With PBEsol, we obtain for Ti substituting for Al at the Σ7 (321)[-111] symmetric tilt grain boundary in CsCl-type NiAl (one solute atom per 0.92 nm²) (remark: not checked against measurements) a segregation energy from a substitutional site in bulk NiAl (negative if bound) (most stable site) of -0.28 eV.

With r2SCAN+rVV10, we obtain for Mn substituting for Al at the coincidence interface of NiAl(110) with two sheets of graphene (substituting on the most compressed Al site, one solute atom per 1.04 nm², matched at 9:20 surface cells, rotated by 30°, graphene strained by 0.8% and -1.2%) (remark: not checked against measurements; an idealized interface, with no sites tried inside the graphene) a segregation energy from a substitutional site in bulk NiAl (negative if bound) of 0.04 eV.

Calculations on Cu substituting for Ni at the NiAl(110)/Ta-terminated WC-type TaN(0001) coincidence interface (substituting on the most compressed Ni site, one solute atom per 1.51 nm², matched at 13:20 surface cells, rotated by 16.1°, TaN strained by 1.5% and -0.6%) with r2SCAN (remark: not checked against measurements; an idealized interface, with no sites tried inside the TaN) yield a segregation energy from a substitutional site in bulk NiAl (negative if bound) of 0.11 eV.

With PBEsol, we obtain for substitutional Ti on the Ni site at the NiAl(110)/Ru(0001) coincidence interface (one solute atom per 0.93 nm², matched at 8:15 surface cells, rotated by 30°, Ru strained by -0.2% and -2.2%) (remark: not checked against measurements; an idealized interface, with no sites tried inside the Ru) a segregation energy from a substitutional site in bulk NiAl (negative if bound) (most stable site) of -1.85 eV.